{"compound": "cubic-derived (Fm-3m) HfO2 (111) film with 5 layers of metal ions and vacuum on both sides", "system": "44 Å² surface cell, 2 H2O added to each of the top and bottom faces", "method": "r²SCAN+rVV10", "remark": "not checked against measurements; the film left that phase as it relaxed, and what it became depends on the search; sensitive to the arrangement of H", "mean bond length of O bound to 3 cations (at the face with the higher vacuum level) [Å]": 2.09, "mean Bader charge of O bound to 3 cations (at the face with the higher vacuum level) [e]": -1.31, "mean bond length of O bound to 4 cations (at the face with the higher vacuum level) [Å]": 2.18, "mean Bader charge of O bound to 4 cations (at the face with the higher vacuum level) [e]": -1.35, "mean bond length of OH bound to 1 cation (at the face with the higher vacuum level) [Å]": 2.03, "mean Bader charge of OH bound to 1 cation (at the face with the higher vacuum level) [e]": -0.65}